compound  symmetry  method  remark  result
Sc7Au2Te2  Imm2  Boltzmann equation in the hybrid HSE06  without scattering by electrons; metallic, and in good metals electrons carry most of the heat; the lattice part leaves out scattering by electrons, so may be too high  maximum-to-minimum directional phonon thermal conductivity ratio at 300 K from HSE06 1.2; smallest eigenvalue of the HSE06 κl tensor at 300 K 1.68 W/m-K; average lattice thermal conductivity at 300 K from the Boltzmann transport equation (HSE06) 1.88 W/m-K
Eu3Si6O9N4  P3, #143  Boltzmann equation in the hybrid HSE06  without scattering by spins, k-mesh untested  maximum-to-minimum directional phonon thermal conductivity ratio at 300 K from HSE06 1.6; smallest eigenvalue of the HSE06 κl tensor at 300 K 1.45 W/m-K; average lattice thermal conductivity at 300 K from the Boltzmann transport equation (HSE06) 2.04 W/m-K
α-EuB2O4  -  Boltzmann equation in the hybrid HSE06  without scattering by spins  maximum-to-minimum directional phonon thermal conductivity ratio at 300 K from HSE06 4.6; smallest eigenvalue of the HSE06 κl tensor at 300 K 1.99 W/m-K; average lattice thermal conductivity at 300 K from the Boltzmann transport equation (HSE06) 4.37 W/m-K
Ni2LiO4  Imma, #74  Boltzmann equation in the hybrid HSE06  without scattering by spins  maximum-to-minimum directional phonon thermal conductivity ratio at 300 K from HSE06 1.27; smallest eigenvalue of the HSE06 κl tensor at 300 K 26.95 W/m-K; average lattice thermal conductivity at 300 K from the Boltzmann transport equation (HSE06) 29.70 W/m-K
V2MnO5  Cmcm, #63  Boltzmann equation in the hybrid HSE06  without scattering by spins  maximum-to-minimum directional phonon thermal conductivity ratio at 300 K from HSE06 1.12; smallest eigenvalue of the HSE06 κl tensor at 300 K 8.38 W/m-K; average lattice thermal conductivity at 300 K from the Boltzmann transport equation (HSE06) 9.02 W/m-K
BiGdTe3  R3m, #160  Boltzmann equation in the hybrid HSE06+D3  without scattering by spins  maximum-to-minimum directional phonon thermal conductivity ratio at 300 K from HSE06 1.71; smallest eigenvalue of the HSE06 κl tensor at 300 K 1.85 W/m-K; average lattice thermal conductivity at 300 K from the Boltzmann transport equation (HSE06) 2.73 W/m-K
RuMgLaSrO6  Pc, #7  Boltzmann equation in the hybrid HSE06  without scattering by spins  maximum-to-minimum directional phonon thermal conductivity ratio at 300 K from HSE06 1.16; smallest eigenvalue of the HSE06 κl tensor at 300 K 3.15 W/m-K; average lattice thermal conductivity at 300 K from the Boltzmann transport equation (HSE06) 3.47 W/m-K
CdMg2Se3  Cc, #9  Boltzmann equation in the hybrid HSE06  -  maximum-to-minimum directional phonon thermal conductivity ratio at 300 K from HSE06 1.19; smallest eigenvalue of the HSE06 κl tensor at 300 K 5.68 W/m-K; mean phonon Γ/ω (HSE06, 300 K) 0.9 %; average lattice thermal conductivity at 300 K from the Boltzmann transport equation (HSE06) 6.15 W/m-K
V3GaO8  Cm, #8  Boltzmann equation in the hybrid HSE06  without scattering by spins  maximum-to-minimum directional phonon thermal conductivity ratio at 300 K from HSE06 1.86; smallest eigenvalue of the HSE06 κl tensor at 300 K 3.80 W/m-K; average lattice thermal conductivity at 300 K from the Boltzmann transport equation (HSE06) 4.96 W/m-K
CuSr2F6  Cmce, #64  Boltzmann equation in the hybrid HSE06  without scattering by spins  maximum-to-minimum directional phonon thermal conductivity ratio at 300 K from HSE06 1.1; smallest eigenvalue of the HSE06 κl tensor at 300 K 2.43 W/m-K; average lattice thermal conductivity at 300 K from the Boltzmann transport equation (HSE06) 2.54 W/m-K
double perovskite CuSr2TeO6  -  Boltzmann equation in the hybrid HSE06  without scattering by spins  maximum-to-minimum directional phonon thermal conductivity ratio at 300 K from HSE06 1.28; smallest eigenvalue of the HSE06 κl tensor at 300 K 1.76 W/m-K; average lattice thermal conductivity at 300 K from the Boltzmann transport equation (HSE06) 2.08 W/m-K
FeSrN2  P-1, #2  Boltzmann equation in the hybrid HSE06  without scattering by spins  maximum-to-minimum directional phonon thermal conductivity ratio at 300 K from HSE06 1.46; smallest eigenvalue of the HSE06 κl tensor at 300 K 2.19 W/m-K; average lattice thermal conductivity at 300 K from the Boltzmann transport equation (HSE06) 2.71 W/m-K